Relaxed structures from a DFT study of Mg at the coincidence interface of Ru(0001) with Ti-terminated TiN(111)

They can include metastable forms and reference structures, such as a clean host or a free molecule. Learned potentials proposed many of the starting structures, and made any amorphous part.

A periodic cell (MgN39Ru95Ti52), relaxed in r2SCAN with the first 42 atoms held:
187
Lattice="10.8172 0 0 -5.4086 9.368 0 5.4086 -3.1227 22.3658" pbc="T T T"
N 11.245 -1.65 18.346
N 12.058 1.209 18.323
N 4.123 1.935 18.346
N 9.988 3.342 18.346
N 8.332 -2.351 18.398
N 14.12 -0.964 18.357
N 6.186 -0.238 18.398
N 9.146 0.509 18.357
N 7.038 2.648 18.37
N 2.091 4.081 18.357
N 4.997 4.837 18.37
N 7.913 5.509 18.37
N 0.021 6.216 18.398
Ti 4.906 -1.505 19.528
Ti 7.875 -0.608 19.528
Ti 10.822 0.037 19.503
Ti 2.873 0.724 19.503
Ti 5.772 1.468 19.542
Ti 11.661 2.865 19.503
Ti 6.649 4.332 19.535
Ti 9.567 5.004 19.542
Ti 1.758 5.74 19.528
Ti 4.608 6.523 19.542
Ti 12.869 -2.195 19.551
Ti 8.705 2.208 19.551
Ti 3.782 3.613 19.551
Ru 5.323 3.512 21.736
Ru 8.022 3.593 21.736
Ru 6.603 5.89 21.736
Ru 10.685 -1.152 21.754
Ru 13.416 -1.059 21.762
Ru 3.972 1.2 21.754
Ru 6.758 1.179 21.762
Ru 9.415 1.167 21.762
Ru 12.058 1.209 21.77
Ru 2.526 3.518 21.762
Ru 10.7 3.578 21.754
Ru 3.865 5.813 21.762
Ru 9.325 6.002 21.762
Ru 8.022 -1.197 21.864
Ru 5.342 -1.083 21.864
Ru 1.175 5.907 21.864
Ru 5.275 0.404 1.533
Ru 7.97 0.433 1.526
Ru 6.634 2.763 1.52
Ru 9.353 2.78 1.546
Ru -0.087 5.105 1.528
Ru 2.609 5.13 1.527
Ru 5.294 5.122 1.517
Ru 8.006 5.103 1.519
Ru -1.462 7.426 1.53
Ru 1.235 7.454 1.5
Ru 3.932 7.479 1.546
Ru 6.633 7.451 1.547
Ru 2.585 0.398 1.584
Ru 10.68 0.443 1.582
Ru 1.263 2.779 1.583
Ru 3.948 2.761 1.55
Ru 9.323 -0.35 3.648
Ru 5.294 1.974 3.648
Ru 7.984 1.991 3.637
Ru -1.466 4.338 3.64
Ru 1.246 4.342 3.649
Ru 3.944 4.33 3.649
Ru 6.642 4.325 3.636
Ru -2.823 6.664 3.64
Ru -0.115 6.668 3.643
Ru 2.581 6.677 3.638
Ru 5.28 6.668 3.643
Ru 1.223 -0.364 3.673
Ru 3.946 -0.375 3.654
Ru 6.634 -0.362 3.653
Ru -0.122 2.001 3.667
Ru 2.598 1.981 3.674
Ru 2.578 0.405 5.8
Ru 5.295 0.417 5.832
Ru 7.974 0.44 5.799
Ru 10.688 0.428 5.778
Ru 1.236 2.775 5.791
Ru 3.954 2.769 5.82
Ru 6.641 2.774 5.816
Ru 9.33 2.787 5.807
Ru -0.125 5.116 5.811
Ru 2.594 5.099 5.8
Ru 5.286 5.09 5.801
Ru 7.98 5.112 5.813
Ru -1.483 7.443 5.817
Ru 6.63 7.44 5.797
Ru 1.22 7.456 5.801
Ru 3.924 7.45 5.819
Ru 3.923 -0.366 7.919
Ru 11.999 -0.376 7.896
Ru 9.325 -0.33 7.872
Ru 2.596 1.961 7.877
Ru 5.307 1.976 7.935
Ru 8.002 2.004 7.919
Ru 10.688 2.008 7.864
Ru 1.24 4.328 7.901
Ru 9.329 4.354 7.927
Ru 2.559 6.642 7.879
Ru 5.265 6.634 7.879
Ru -0.136 6.674 7.932
Ru 7.955 6.674 7.922
Ru 6.659 -0.364 7.971
Ru 3.939 4.317 7.955
Ru 6.631 4.327 7.955
Ru 1.276 2.74 9.936
Ru 2.511 0.369 9.979
Ru 10.672 0.53 9.989
Mg 3.841 7.481 10.023
Ru 5.279 0.34 10.083
Ru 7.967 0.502 10.106
Ru 3.946 2.661 10.068
Ru 6.687 2.775 10.095
Ru 9.403 2.838 10.063
Ru 2.559 4.999 10.122
Ru 5.269 5.035 10.124
Ru -0.053 5.135 10.052
Ru 7.949 5.15 10.088
Ru 1.142 7.445 10.09
Ru -1.511 7.453 10.066
Ru 6.556 7.462 10.064
Ti 5.016 -1.418 12.345
Ti 7.865 -0.705 12.34
Ti 10.858 -0.078 12.308
Ti 2.992 0.806 12.31
Ti 5.842 1.493 12.289
Ti 8.704 2.15 12.3
Ti 0.741 2.941 12.296
Ti 3.746 3.659 12.302
Ti 6.663 4.321 12.304
Ti 9.524 5.055 12.282
Ti 1.65 5.813 12.327
Ti 7.535 7.203 12.292
Ti 4.638 6.406 12.356
N 9.565 -1.207 13.444
N 12.531 -0.463 13.442
N 10.389 1.658 13.438
N 2.468 2.453 13.438
N 4.592 0.264 13.487
N 7.467 0.954 13.502
N 5.396 3.149 13.476
N 8.311 3.83 13.469
N 0.397 4.591 13.478
N 3.316 5.318 13.503
N 6.272 6.009 13.475
N -1.638 6.729 13.491
N 1.241 7.464 13.521
Ti 12.064 1.215 14.637
Ti 11.236 -1.668 14.67
Ti 3.329 -0.951 14.671
Ti 6.224 -0.229 14.694
Ti 9.157 0.475 14.657
Ti 4.153 1.939 14.68
Ti 7.056 2.643 14.685
Ti 9.977 3.365 14.675
Ti 2.079 4.105 14.667
Ti 4.994 4.821 14.696
Ti 7.913 5.527 14.679
Ti 0.003 6.249 14.682
Ti 2.914 6.993 14.687
N 12.904 -2.156 15.914
N 4.988 -1.436 15.94
N 7.899 -0.709 15.937
N 10.818 0.009 15.9
N 2.907 0.734 15.901
N 5.809 1.455 15.929
N 8.728 2.162 15.911
N 11.643 2.891 15.899
N 3.736 3.621 15.918
N 6.657 4.331 15.926
N 9.569 5.043 15.924
N 1.664 5.779 15.937
N 4.582 6.503 15.925
Ti 6.651 -1.914 17.2
Ti 9.565 -1.187 17.17
Ti 12.487 -0.468 17.152
Ti 4.563 0.248 17.172
Ti 7.474 0.971 17.161
Ti 10.392 1.679 17.151
Ti 2.482 2.419 17.154
Ti 5.387 3.139 17.161
Ti 8.316 3.834 17.16
Ti 0.415 4.567 17.169
Ti 3.33 5.304 17.165
Ti 6.252 6.025 17.157
Ti 9.154 6.722 17.167

A periodic cell (MgN39Ru95Ti52), relaxed in r2SCAN with the first 42 atoms held:
187
Lattice="10.8172 0 0 -5.4086 9.368 0 5.4086 -3.1227 22.3658" pbc="T T T"
N 11.245 -1.65 18.346
N 12.058 1.209 18.323
N 4.123 1.935 18.346
N 9.988 3.342 18.346
N 8.332 -2.351 18.398
N 14.12 -0.964 18.357
N 6.186 -0.238 18.398
N 9.146 0.509 18.357
N 7.038 2.648 18.37
N 2.091 4.081 18.357
N 4.997 4.837 18.37
N 7.913 5.509 18.37
N 0.021 6.216 18.398
Ti 4.906 -1.505 19.528
Ti 7.875 -0.608 19.528
Ti 10.822 0.037 19.503
Ti 2.873 0.724 19.503
Ti 5.772 1.468 19.542
Ti 11.661 2.865 19.503
Ti 6.649 4.332 19.535
Ti 9.567 5.004 19.542
Ti 1.758 5.74 19.528
Ti 4.608 6.523 19.542
Ti 12.869 -2.195 19.551
Ti 8.705 2.208 19.551
Ti 3.782 3.613 19.551
Ru 5.323 3.512 21.736
Ru 8.022 3.593 21.736
Ru 6.603 5.89 21.736
Ru 10.685 -1.152 21.754
Ru 13.416 -1.059 21.762
Ru 3.972 1.2 21.754
Ru 6.758 1.179 21.762
Ru 9.415 1.167 21.762
Ru 12.058 1.209 21.77
Ru 2.526 3.518 21.762
Ru 10.7 3.578 21.754
Ru 3.865 5.813 21.762
Ru 9.325 6.002 21.762
Ru 8.022 -1.197 21.864
Ru 5.342 -1.083 21.864
Ru 1.175 5.907 21.864
Ru 5.275 0.405 1.528
Ru 7.975 0.435 1.544
Ru 3.951 2.761 1.549
Ru 6.636 2.763 1.517
Ru 9.356 2.78 1.546
Ru -0.085 5.105 1.53
Ru 2.611 5.131 1.531
Ru 5.296 5.123 1.52
Ru 8.008 5.104 1.519
Ru -1.461 7.426 1.527
Ru 1.238 7.453 1.499
Ru 3.932 7.48 1.528
Ru 6.635 7.452 1.547
Ru 2.587 0.4 1.582
Ru 10.681 0.445 1.582
Ru 1.264 2.78 1.585
Ru 3.946 -0.375 3.649
Ru 6.639 -0.362 3.64
Ru 9.329 -0.353 3.648
Ru 5.299 1.976 3.649
Ru 7.991 1.995 3.64
Ru -1.461 4.341 3.64
Ru 3.947 4.332 3.645
Ru 6.643 4.332 3.638
Ru -2.821 6.664 3.64
Ru -0.109 6.667 3.64
Ru 5.282 6.669 3.642
Ru 1.229 -0.363 3.667
Ru -0.118 2.001 3.674
Ru 2.602 1.984 3.672
Ru 1.251 4.345 3.655
Ru 2.587 6.677 3.651
Ru 2.59 0.413 5.79
Ru 5.289 0.426 5.804
Ru 7.988 0.434 5.818
Ru 10.692 0.436 5.782
Ru 1.239 2.771 5.798
Ru 3.967 2.761 5.818
Ru 6.639 2.778 5.799
Ru 9.351 2.793 5.79
Ru -0.12 5.116 5.816
Ru 2.599 5.114 5.823
Ru 5.294 5.103 5.819
Ru 7.987 5.111 5.815
Ru -1.477 7.439 5.813
Ru 1.234 7.444 5.798
Ru 3.933 7.44 5.805
Ru 6.628 7.436 5.809
Ru 3.933 -0.371 7.903
Ru 6.639 -0.371 7.883
Ru 9.348 -0.358 7.871
Ru 12.023 -0.368 7.871
Ru 2.611 1.968 7.878
Ru 5.332 1.966 7.95
Ru 8.018 2.028 7.876
Ru 10.684 2.008 7.901
Ru 1.246 4.325 7.908
Ru 3.948 4.299 7.929
Ru 9.34 4.351 7.927
Ru -0.128 6.676 7.932
Ru 5.268 6.654 7.931
Ru 7.962 6.675 7.933
Ru 6.641 4.323 7.951
Ru 2.581 6.668 7.96
Ru 2.543 0.367 9.953
Mg 7.996 0.517 10.024
Ru 10.721 0.489 9.998
Ru 1.297 2.749 9.962
Ru 5.238 0.339 10.084
Ru 3.974 2.649 10.072
Ru 6.655 2.812 10.113
Ru 9.466 2.905 10.097
Ru -0.042 5.145 10.054
Ru 2.591 5.079 10.071
Ru 5.272 5.076 10.09
Ru 7.973 5.141 10.091
Ru 1.209 7.414 10.07
Ru 3.874 7.446 10.104
Ru -1.489 7.451 10.074
Ru 6.513 7.493 10.07
Ti 5.019 -1.421 12.335
Ti 10.826 -0.096 12.319
Ti 2.983 0.799 12.301
Ti 5.824 1.507 12.281
Ti 8.708 2.185 12.32
Ti 0.729 2.926 12.306
Ti 3.736 3.658 12.294
Ti 6.652 4.344 12.311
Ti 9.526 5.067 12.287
Ti 1.645 5.794 12.33
Ti 4.601 6.449 12.294
Ti 7.53 7.202 12.29
Ti 7.898 -0.797 12.384
N 12.521 -0.466 13.439
N 10.381 1.651 13.448
N 2.463 2.445 13.438
N 9.565 -1.222 13.494
N 4.588 0.262 13.482
N 7.464 0.943 13.465
N 5.389 3.157 13.47
N 8.308 3.841 13.474
N 0.395 4.586 13.48
N 3.314 5.316 13.495
N 6.268 6.018 13.472
N -1.641 6.734 13.494
N 1.247 7.453 13.521
Ti 12.06 1.21 14.639
Ti 11.237 -1.677 14.677
Ti 3.328 -0.952 14.668
Ti 6.23 -0.223 14.68
Ti 9.142 0.489 14.671
Ti 4.147 1.94 14.673
Ti 7.054 2.632 14.67
Ti 9.976 3.369 14.679
Ti 2.072 4.093 14.668
Ti 4.99 4.827 14.685
Ti 7.919 5.528 14.68
Ti 0.006 6.25 14.684
Ti 2.91 6.975 14.702
N 12.903 -2.156 15.915
N 4.988 -1.434 15.937
N 7.894 -0.709 15.939
N 10.815 0.008 15.901
N 2.905 0.734 15.901
N 5.807 1.455 15.925
N 8.721 2.163 15.912
N 11.642 2.888 15.9
N 3.736 3.622 15.914
N 6.653 4.332 15.919
N 9.568 5.045 15.927
N 1.66 5.773 15.941
N 4.582 6.499 15.93
Ti 6.649 -1.912 17.201
Ti 9.564 -1.187 17.171
Ti 12.486 -0.469 17.153
Ti 4.563 0.247 17.168
Ti 7.47 0.971 17.166
Ti 10.391 1.679 17.152
Ti 2.482 2.419 17.154
Ti 5.386 3.139 17.159
Ti 8.312 3.831 17.156
Ti 0.414 4.569 17.17
Ti 3.33 5.301 17.165
Ti 6.25 6.024 17.162
Ti 9.152 6.721 17.165

A slab (MgN39Ru96Ti52, net moment 6.7 μB), relaxed in r2SCAN with the first 42 atoms held:
188
Lattice="10.8172 0 0 -5.4086 9.368 0 0 0 33.02" pbc="T T F"
N 9.146 0.509 12.517
N 1.241 1.209 12.483
N 4.123 1.935 12.506
N 7.038 2.648 12.53
N -0.829 3.342 12.506
N 2.091 4.081 12.517
N 4.997 4.837 12.53
N -2.904 5.509 12.53
N 5.836 7.718 12.506
N -2.106 8.404 12.517
N 0.021 6.216 12.559
N 2.923 7.017 12.559
N 0.777 9.129 12.559
Ti 0.005 0.037 13.664
Ti 2.873 0.724 13.664
Ti 5.772 1.468 13.702
Ti 8.705 2.208 13.712
Ti 0.844 2.865 13.664
Ti 3.782 3.613 13.712
Ti 6.649 4.331 13.696
Ti -1.25 5.003 13.702
Ti 1.758 5.74 13.688
Ti 4.608 6.523 13.702
Ti -3.357 7.173 13.712
Ti -0.503 7.863 13.688
Ti 2.466 8.76 13.688
Ru 1.241 1.209 15.93
Ru 3.972 1.2 15.915
Ru 6.758 1.179 15.923
Ru 9.415 1.167 15.922
Ru 2.525 3.518 15.922
Ru 5.323 3.512 15.897
Ru -0.117 3.578 15.915
Ru 8.022 3.593 15.897
Ru 3.865 5.813 15.923
Ru 6.602 5.89 15.897
Ru -1.492 6.002 15.923
Ru 5.276 8.216 15.915
Ru -2.811 8.309 15.922
Ru 1.175 5.907 16.024
Ru 2.613 8.171 16.024
Ru -0.067 8.285 16.024
Mg -0.004 6.256 4.247
Ti 10.807 0.005 6.488
Ti 2.909 0.725 6.493
Ti 5.818 1.442 6.494
Ti 8.732 2.17 6.491
Ti 0.816 2.916 6.49
Ti 3.733 3.617 6.493
Ti 6.656 4.334 6.491
Ti -1.259 5.05 6.541
Ti 1.66 5.774 6.545
Ti 4.565 6.494 6.492
Ti -3.31 7.205 6.488
Ti -0.424 7.937 6.545
Ti 2.472 8.639 6.493
N 4.567 0.255 7.625
N 7.483 0.966 7.611
N -0.421 1.689 7.605
N 2.487 2.409 7.605
N 5.4 3.132 7.609
N 8.307 3.841 7.622
N 0.41 4.571 7.637
N 3.331 5.294 7.625
N 6.235 6.018 7.607
N -1.669 6.731 7.638
N 1.243 7.456 7.64
N 4.15 8.178 7.609
N -3.752 8.891 7.603
Ti 9.143 0.491 8.818
Ti 1.241 1.208 8.81
Ti 4.153 1.926 8.825
Ti 7.064 2.649 8.822
Ti -0.839 3.366 8.834
Ti 2.081 4.09 8.832
Ti 4.986 4.817 8.823
Ti -2.921 5.529 8.833
Ti 2.91 6.98 8.84
Ti 5.816 7.696 8.819
Ti -2.093 8.414 8.831
Ti 0.824 9.136 8.842
Ti -0.003 6.252 8.863
N 10.809 0.006 10.062
N 2.904 0.731 10.066
N 5.811 1.452 10.079
N 8.72 2.163 10.072
N 0.824 2.89 10.066
N 3.741 3.618 10.073
N 6.648 4.33 10.077
N -1.256 5.043 10.086
N 1.664 5.776 10.095
N 4.577 6.498 10.078
N -3.331 7.21 10.072
N -0.423 7.934 10.095
N 2.485 8.656 10.087
Ti 4.563 0.242 11.333
Ti 7.468 0.97 11.33
Ti -0.428 1.68 11.32
Ti 2.483 2.418 11.32
Ti 5.387 3.137 11.321
Ti 8.314 3.834 11.324
Ti 0.416 4.569 11.338
Ti 3.329 5.304 11.332
Ti 6.246 6.022 11.322
Ti -1.666 6.721 11.335
Ti 4.151 8.183 11.332
Ti -3.743 8.895 11.32
Ti 1.242 7.455 11.364
Ru -0.113 2.002 18.044
Ru 2.601 1.983 18.045
Ru 6.647 4.332 18.031
Ru -4.181 9.01 18.045
Ru 5.324 1.983 18.055
Ru 8.02 2.008 18.055
Ru 1.228 4.332 18.074
Ru 3.948 4.305 18.056
Ru -1.475 4.36 18.056
Ru 2.587 6.647 18.111
Ru -2.844 6.682 18.056
Ru -0.136 6.691 18.111
Ru 5.275 6.652 18.056
Ru -1.461 9.025 18.073
Ru 1.264 9.026 18.11
Ru 3.949 9.007 18.073
Ru 1.239 1.209 20.157
Ru 3.947 1.216 20.169
Ru 6.659 1.222 20.175
Ru 9.358 1.213 20.168
Ru 2.592 3.543 20.168
Ru 5.301 3.547 20.166
Ru -0.122 3.551 20.169
Ru 7.999 3.557 20.166
Ru -1.484 5.896 20.176
Ru 1.231 5.887 20.196
Ru 3.949 5.875 20.176
Ru 6.641 5.889 20.166
Ru -2.824 8.238 20.168
Ru -0.115 8.245 20.196
Ru 2.6 8.231 20.196
Ru 5.299 8.227 20.169
Ru -0.113 1.991 22.329
Ru 2.588 1.988 22.329
Ru 5.294 1.99 22.333
Ru 8.002 1.992 22.333
Ru -1.468 4.334 22.333
Ru 1.236 4.329 22.33
Ru 3.94 4.328 22.333
Ru 6.645 4.332 22.321
Ru -2.824 6.677 22.333
Ru -0.118 6.674 22.333
Ru 2.59 6.672 22.333
Ru 5.292 6.674 22.333
Ru -4.174 9.019 22.329
Ru -1.471 9.019 22.33
Ru 1.238 9.019 22.333
Ru 3.945 9.018 22.33
Ru 1.236 1.209 24.47
Ru 3.94 1.21 24.47
Ru 6.645 1.211 24.467
Ru 9.35 1.209 24.469
Ru -0.116 3.55 24.47
Ru 2.588 3.551 24.469
Ru 5.294 3.552 24.467
Ru 7.996 3.552 24.467
Ru -1.47 5.893 24.467
Ru 1.236 5.892 24.472
Ru 3.942 5.892 24.467
Ru 6.645 5.892 24.467
Ru -2.82 8.237 24.469
Ru -0.117 8.236 24.472
Ru 2.59 8.235 24.472
Ru 5.294 8.236 24.47
Ru -0.116 1.99 26.514
Ru 2.591 1.992 26.514
Ru 5.295 1.993 26.515
Ru 7.998 1.991 26.515
Ru -1.47 4.331 26.515
Ru 1.236 4.333 26.513
Ru 3.943 4.332 26.515
Ru 6.646 4.333 26.514
Ru -2.82 6.673 26.515
Ru -0.116 6.676 26.513
Ru 2.588 6.672 26.513
Ru 5.296 6.672 26.515
Ru -4.17 9.015 26.514
Ru -1.466 9.017 26.513
Ru 1.24 9.016 26.513
Ru 3.942 9.016 26.513

A slab (MgN39Ru96Ti52, net moment 6.7 μB), relaxed in r2SCAN with the first 42 atoms held:
188
Lattice="10.8172 0 0 -5.4086 9.368 0 0 0 33.02" pbc="T T F"
N 9.146 0.509 12.517
N 1.241 1.209 12.483
N 4.123 1.935 12.506
N 7.038 2.648 12.53
N -0.829 3.342 12.506
N 2.091 4.081 12.517
N 4.997 4.837 12.53
N -2.904 5.509 12.53
N 5.836 7.718 12.506
N -2.106 8.404 12.517
N 0.021 6.216 12.559
N 2.923 7.017 12.559
N 0.777 9.129 12.559
Ti 0.005 0.037 13.664
Ti 2.873 0.724 13.664
Ti 5.772 1.468 13.702
Ti 8.705 2.208 13.712
Ti 0.844 2.865 13.664
Ti 3.782 3.613 13.712
Ti 6.649 4.331 13.696
Ti -1.25 5.003 13.702
Ti 1.758 5.74 13.688
Ti 4.608 6.523 13.702
Ti -3.357 7.173 13.712
Ti -0.503 7.863 13.688
Ti 2.466 8.76 13.688
Ru 1.241 1.209 15.93
Ru 3.972 1.2 15.915
Ru 6.758 1.179 15.923
Ru 9.415 1.167 15.922
Ru 2.525 3.518 15.922
Ru 5.323 3.512 15.897
Ru -0.117 3.578 15.915
Ru 8.022 3.593 15.897
Ru 3.865 5.813 15.923
Ru 6.602 5.89 15.897
Ru -1.492 6.002 15.923
Ru 5.276 8.216 15.915
Ru -2.811 8.309 15.922
Ru 1.175 5.907 16.024
Ru 2.613 8.171 16.024
Ru -0.067 8.285 16.024
Mg 1.238 7.453 4.242
Ti 10.8 0.008 6.494
Ti 2.909 0.72 6.494
Ti 5.824 1.434 6.489
Ti 8.729 2.161 6.492
Ti 0.83 2.898 6.494
Ti 3.73 3.615 6.492
Ti 6.649 4.332 6.487
Ti -1.245 5.066 6.489
Ti 4.553 6.495 6.489
Ti -3.329 7.218 6.491
Ti 1.657 5.778 6.551
Ti -0.419 7.932 6.551
Ti 2.484 8.652 6.551
N 4.568 0.254 7.622
N 7.477 0.975 7.624
N -0.422 1.693 7.61
N 2.492 2.407 7.609
N 5.4 3.128 7.604
N 8.317 3.851 7.604
N 0.405 4.567 7.622
N 3.33 5.293 7.624
N 6.233 6.016 7.604
N -1.675 6.726 7.624
N 4.159 8.174 7.622
N -3.755 8.894 7.61
N 1.241 7.454 7.658
Ti 9.147 0.497 8.831
Ti 1.241 1.209 8.814
Ti 4.156 1.927 8.822
Ti 7.062 2.648 8.82
Ti -0.838 3.374 8.822
Ti 2.08 4.086 8.831
Ti 4.986 4.816 8.82
Ti -2.916 5.53 8.82
Ti 5.814 7.693 8.822
Ti -2.095 8.412 8.831
Ti -0.005 6.249 8.853
Ti 2.908 6.978 8.853
Ti 0.82 9.136 8.853
N 10.811 0.005 10.066
N 2.906 0.731 10.066
N 5.811 1.456 10.081
N 8.721 2.169 10.072
N 0.822 2.89 10.066
N 3.741 3.619 10.072
N 6.649 4.332 10.074
N -1.258 5.043 10.08
N 1.66 5.775 10.096
N 4.578 6.496 10.08
N -3.331 7.207 10.072
N -0.423 7.93 10.096
N 2.485 8.657 10.095
Ti 4.562 0.242 11.334
Ti 7.468 0.97 11.332
Ti -0.428 1.681 11.32
Ti 2.484 2.418 11.32
Ti 5.387 3.138 11.321
Ti 8.314 3.834 11.321
Ti 0.417 4.569 11.334
Ti 3.33 5.303 11.332
Ti 6.247 6.021 11.321
Ti -1.666 6.72 11.332
Ti 4.151 8.183 11.334
Ti -3.743 8.895 11.32
Ti 1.241 7.454 11.368
Ru -0.113 2.002 18.044
Ru 2.601 1.983 18.045
Ru 6.647 4.332 18.031
Ru -4.181 9.01 18.045
Ru 5.324 1.983 18.056
Ru 8.02 2.008 18.055
Ru 1.228 4.332 18.074
Ru 3.948 4.305 18.056
Ru -1.475 4.36 18.056
Ru 2.587 6.647 18.111
Ru -2.844 6.682 18.056
Ru -0.136 6.691 18.111
Ru 5.275 6.652 18.056
Ru -1.461 9.025 18.073
Ru 1.264 9.026 18.11
Ru 3.949 9.007 18.073
Ru 1.239 1.209 20.157
Ru 3.947 1.216 20.169
Ru 6.659 1.222 20.175
Ru 9.358 1.213 20.168
Ru 2.592 3.543 20.168
Ru 5.301 3.547 20.166
Ru -0.122 3.551 20.169
Ru 7.999 3.557 20.166
Ru -1.484 5.896 20.176
Ru 1.231 5.887 20.196
Ru 3.949 5.875 20.176
Ru 6.641 5.889 20.166
Ru -2.824 8.238 20.168
Ru -0.115 8.244 20.196
Ru 2.6 8.231 20.196
Ru 5.299 8.227 20.169
Ru -0.113 1.991 22.329
Ru 2.588 1.988 22.329
Ru 5.294 1.99 22.333
Ru 8.002 1.992 22.333
Ru -1.468 4.334 22.333
Ru 1.236 4.328 22.33
Ru 3.94 4.328 22.333
Ru 6.645 4.332 22.321
Ru -2.823 6.677 22.333
Ru -0.118 6.674 22.333
Ru 2.59 6.672 22.333
Ru 5.292 6.674 22.333
Ru -4.174 9.018 22.329
Ru -1.471 9.018 22.33
Ru 1.238 9.019 22.333
Ru 3.945 9.018 22.33
Ru 1.236 1.209 24.47
Ru 3.94 1.21 24.47
Ru 6.645 1.21 24.467
Ru 9.35 1.208 24.469
Ru -0.116 3.55 24.47
Ru 2.588 3.55 24.469
Ru 5.294 3.552 24.468
Ru 7.996 3.551 24.468
Ru -1.47 5.892 24.467
Ru 1.236 5.892 24.472
Ru 3.942 5.892 24.467
Ru 6.645 5.892 24.467
Ru -2.82 8.236 24.469
Ru -0.117 8.236 24.472
Ru 2.59 8.235 24.472
Ru 5.294 8.235 24.47
Ru -0.116 1.99 26.514
Ru 2.591 1.991 26.514
Ru 5.295 1.993 26.515
Ru 7.998 1.991 26.515
Ru -1.47 4.331 26.515
Ru 1.236 4.332 26.513
Ru 3.943 4.332 26.515
Ru 6.646 4.332 26.514
Ru -2.82 6.673 26.515
Ru -0.116 6.676 26.513
Ru 2.588 6.672 26.513
Ru 5.296 6.672 26.515
Ru -4.17 9.014 26.514
Ru -1.466 9.017 26.513
Ru 1.24 9.016 26.513
Ru 3.942 9.015 26.513
